A15 Mo3Sn (space group Pm-3n) by PET-OMat-S (machine-learned potential) => V/N 16.6 A^3/atom
orthorhombic Ti₄Pt₂SiGe₃ (space group Amm2) by PET-MAD-S 1.6 (machine-learned potential) => V/N 15.6 A^3/atom
orthorhombic Hf₂TiNi₂ (space group Immm) by PBEsol => V/N 16.0 A^3/atom
rhombohedral K₄CdBi₂ (space group R3̄m) by r2SCAN => V/N 47.1 A^3/atom
cubic Ca₆SiGeO₂ (space group Fm3̄m) by LDA => V/N 19.5 A^3/atom
tetragonal Ba₂SrCaO₄ (space group P4/mmm) by r2SCAN => V/N 18.8 A^3/atom
monoclinic Ti₃Co₂Ru₂Al (space group C2/m) by PET-OMat-S (machine-learned potential) => V/N 13.6 A^3/atom
rhombohedral LiSnAs (space group R3̄m) by PBEsol => V/N 21.7 A^3/atom
orthorhombic Mg₂CdY₃PtCu₂ (space group Amm2) by PBEsol => V/N 20.7 A^3/atom
orthorhombic FeNiPt₅ (space group Imm2) by EAM (force field) => V/N 13.7 A^3/atom
CsTlTeSe2 (space group C2/m) by PBEsol => V/N 34.8 A^3/atom
monoclinic Y₄N₂Br₃Cl₃ (space group Cm) by PBEsol => V/N 24.1 A^3/atom